r²SCAN+rVV10 run on an O dangling bond (backed by three Hf) with added H near the interface of amorphous HfO2 on monolayer MoS2, 2.0 Å into the amorphous HfO2 from interface 1 (remark: one site in one model; a lower structure may be missing; not checked against measurements) finished: binding energy (positive if bound) relative to a free H atom (Fermi level at mid-gap of monolayer MoS2) = 3.73 eV, binding energy (positive if bound) relative to a free H atom (Fermi level at the CBM of monolayer MoS2) = 2.86 eV
B2GP-PLYP-D3(BJ)//ωB97X-D3(BJ) run on gaseous Ni(CO), name: carbonylnickel (remark: not checked against measurements; the double hybrid and the other functionals disagree) finished: vertical IP = 8.94 eV
rev-vdW-DF2 run on adlayer of SiF on the Si-terminated (111) surface of NiSi2, periodic surface cell of 1.15 square nanometres (remark: lies above a mixture of thinner and denser layers in rev-vdW-DF2) finished: surface work function at 2.6 adsorbates/nm² = 5.28 eV, mean Bader partial charge summed over each adsorbate, at 2.6 adsorbates per square nanometer = 0.06 e
HISS run on oxygen interstitial (O_i) in amorphous In-Ga oxide with In:Ga = 2:1, at a site where it rests at charge 0 as a peroxide ion, with O bonded to Ga at 2.02 Å, Ga at 2.02 Å, In at 2.30 Å, and O bonded to In at 2.20 Å, In at 2.21 Å (remark: a learned potential made the glass; not checked against measurements, and a related check on crystals missed; a single hole may be bound too weakly; one site in one model) finished: acceptor level (0/-) below Ec = 0.60 eV, double acceptor level (-/2-) below Ec = 1.71 eV, acceptor level (0/-) above Ev = 2.77 eV, double acceptor level (-/2-) above Ev = 1.66 eV
HSE06 on r²SCAN geometries run on amorphous In-Ga-Zn oxide (In:Ga:Zn = 2:1:3), In atom (bonded to 5 O; 3.34 Å from the defect) at interstitial H (charge -1; as H on metal; nearest metals Ga at 1.6 Å, Ga at 2.0 Å, Zn at 2.6 Å, Zn at 3.1 Å and In at 3.3 Å) (remark: such values missed their lab check, which had only other elements; a learned potential made the glass; usually not the lowest form at this charge) finished: ¹¹⁵In C_Q = 242 MHz
transition-state theory on HSE06-D3(BJ)//r²SCAN+rVV10 run on amorphous SiO2 with 4.1×10¹⁴ OH/cm², reaction O-H* + HfCl4 → O-HfCl3* + HCl at a full inhibitor layer of trimethoxy(propyl)silane (bound by Si(nPr)(OMe)3 + H* → SiC5H13O2* + CH4O; 2.8 per nm²), less one molecule per cell,, 1.45 nm² periodic slab, gas held at 10 Pa (remark: not checked against measurements; an unconfirmed saddle; one patch of a glass that a learned potential made; the separated products may be too high; the slab has a lower form; with estimated vibrations) finished: common logarithm of the net per-site reaction rate in s⁻¹ at 150 °C, competition from other reactions ignored = 4.2, common logarithm of the net per-site reaction rate in s⁻¹ at 250 °C, competition from other reactions ignored = 4.1, common logarithm of the net per-site reaction rate in s⁻¹ at 350 °C, competition from other reactions ignored = 4.1
DD-r²SCAN run on 3C-GaP, W incorporated on the Ga sublattice, ground-state structure at each charge state q (remark: not checked against measurements) finished: relaxation volume for q = -1, EF at the VBM = 1.5 Å³, relaxation volume ΔV_rel of the -1 charge state, Fermi energy at the conduction band edge = 4.3 Å³, linear strain dependence of the formation energy under in-plane biaxial tension on (001), defect charge -1, Fermi level pinned at the valence band edge = -10 meV/%, linear coefficient of E_f(ε) for uniaxial stress in the [110] direction, ε > 0 in tension, charge state -1, εF at the VBM = -5 meV/%
RPBE//r²SCAN+rVV10 run on bare W(110), reaction MoO2(acac)2 → MoO(acac)2* + O* (MoO2(acac)2 = bis(acetylacetonato)dioxomolybdenum), 1.48 nm² cell (remark: not checked against measurements; a structure isn't fully relaxed; other bonds change too) finished: energy of the adsorbed products relative to the separated reactants, with surface annealing = -2.55 eV